Computed values

Q: What does HSE06 on r²SCAN+rVV10 geometries give for a free-standing (101) slab of nonpolar orthorhombic (Pbcn) Hf0.5Zr0.5O2 with 5 cation layers (4.9 x 5.7 x 5.2 Å reference cell for hkl, interleaved Hf and Zr planes, uncovered surfaces) (remark: this method missed its lab check; it may have no barrier to the lower form; only metastable; the k-mesh can miss a band edge)?
A: The ionisation energy from the bulk band edge (face with the higher vacuum level) is 7.63 eV and the ionisation potential from the bulk valence band maximum at the lower-vacuum-level face is 7.24 eV.

Task: estimate the HSE06 on r²SCAN+rVV10 geometries result for a free-standing (101) slab of nonpolar orthorhombic (Pbcn) HfO2 with 3 cation layers (orientation given in the axes of a 4.9 × 5.7 × 5.2 Å cell, both faces clean) (remark: not checked against measurements).
Answer: energy of the parent bulk crystal relative to the bulk monoclinic (P21/c) phase 65.5 meV per cation

Task: estimate the r²SCAN+rVV10 result for the reaction [C5H9O2]* + MoCl5 → Cl* + [C5H9O2]MoCl4 at a full inhibitor layer of pivalic acid (bound by tBuCOOH + OH* → C5H9O2* + H2O; 2.8 per nm²) on amorphous SiO2 with 4.1 OH per nm² (1.45 nm² cell) (remark: an unconfirmed saddle; one patch of a glass that a learned potential made; the slab has a lower form).
Answer: reacting Mo···O separation at the transition state 3.59 Å, reacting Cl···Si separation at the transition state 2.23 Å, reacting Mo···Cl separation at the transition state 2.63 Å and reacting O···Si separation at the transition state 2.10 Å

Q: What does HISS give for O-vacancy defect in an a-In-Zn-O film composition of In:Zn = 1:2 (atomic) (remark: a learned potential made the glass; not checked against measurements; only 12 of 28 sites gave a value; in r2SCAN it would probably ionise first at most sites; a larger cell would probably lower r2SCAN's barrier at most sites)?
A: The standard deviation among sites of the lowest single-hop migration barrier of the vacancy, charge state 0 is 0.86 eV.